Calculated properties

[r2SCAN+SOC] Mg3Zn2Sn (space group P4/mmm), (110) surface, 7.0 Å film (remark: doubtful: it includes the strain energy of another functional's geometry): γ_surf = 0.66 J/m²
[GGA-PBEsol] Al1 Co2 Si2 (space group No. 164), (10-10) face, 13.5 Å thick film: γ_surf = 2.55 J/m²
[MACE-MPA-0 (machine-learned potential)] Ba1 La1 N1 O1 (space group No. 160), (11-20) face, 11.3 Å thick film: γ_surf = 0.69 J/m²
[GGA-PBEsol] Ir1 Pd1 Si2 (space group No. 26), (010) face, 12.1 Å thick film: γ_surf = 2.10 J/m²
[r²SCAN] C1 Hf2 Mg1 (space group No. 160), (11-20) face, 6.5 Å thick film: γ_surf = 2.04 J/m²
[HSE] Ir1 K1 S2 (space group No. 164), (11-20) face, 11.0 Å thick film: γ_surf = 0.91 J/m²
[HISS+SOC] WPd4 (space group I4/m), (001) surface, 3.8 Å film (remark: doubtful: it includes the strain energy of another functional's geometry): γ_surf = 1.94 J/m²
[r2SCAN+SOC] Pt2AuTe3 (space group P-3m1), (0001) surface, 10.2 Å film (remark: doubtful: it includes the strain energy of another functional's geometry): γ_surf = 0.24 J/m²
[r2SCAN+rVV10] TiV3 (space group Cmcm), (001) surface, 8.4 Å film: γ_surf = 2.55 J/m²
[GGA-PBEsol] Ga2 Sr2 Zn1 (space group No. 12), (010) face, 7.1 Å thick film: γ_surf = 0.82 J/m²
[MACE-MPA-0 (machine-learned potential)] ZrTi4Fe5 (space group P4/mmm), (110) surface, 6.3 Å film: γ_surf = 2.22 J/m²
[HSE] Zn5S2SeTe2 (space group Cm), (010) surface, 8.1 Å film: γ_surf = 0.29 J/m²
[MACE-MPA-0 (machine-learned potential)] Ca2AgCu2 (space group C2/c), (010) surface, 11.1 Å film: γ_surf = 0.67 J/m²
[HSE] Ag3 Sn4 (space group No. 12), (001) face, 11.1 Å thick film (remark: doubtful: it includes the strain energy of another functional's geometry): γ_surf = 0.58 J/m²
[PET-OMat-S (machine-learned potential)] hcp elemental ruthenium, (10-11) face, 8.2 Å thick film: γ_surf = 2.91 J/m²
[r2SCAN+SOC] Ge2 Nb1 Sc2 Ta1 (space group No. 115), (001) face, 7.4 Å thick film (remark: doubtful: it includes the strain energy of another functional's geometry): γ_surf = 1.13 J/m²
[PET-OMat-S (machine-learned potential)] Ba1 Bi2 Li4 (space group No. 166), (10-10) face, 7.0 Å thick film (remark: doubtful: the cells may differ in a second way, such as a distortion that only some of them made, so their differences needn't come from the stated change): γ_surf = 0.60 J/m²
[GGA-PBEsol] Co5 Ir1 (space group No. 189), (10-10) face, 15.1 Å thick film: γ_surf = 2.87 J/m²
[PET-OMAD-S (machine-learned potential)] LaSc2Rh9 (space group C2/m), (100) surface, 12.6 Å film: γ_surf = 1.72 J/m²
[r2SCAN+rVV10] Ag1 In5 Ni2 Pd2 (space group No. 156), (11-20) face, 6.6 Å thick film: γ_surf = 1.23 J/m²
[r²SCAN] Ge1 Nb1 Ru1 (space group No. 187), (11-20) face, 4.2 Å thick film: γ_surf = 2.12 J/m²
[GGA-PBEsol] As1 B3 P2 (space group No. 156), (11-20) face, 8.1 Å thick film: γ_surf = 1.96 J/m²
[HISS] Ti4RhAg (space group P4/mmm), (110) surface, 6.4 Å film (remark: doubtful: it includes the strain energy of another functional's geometry): γ_surf = 2.30 J/m²
[DFT-LDA] Br2 H1 K1 (space group No. 140), (100) face, 3.6 Å thick film (remark: doubtful: it includes the strain energy of another functional's geometry): γ_surf = 0.17 J/m²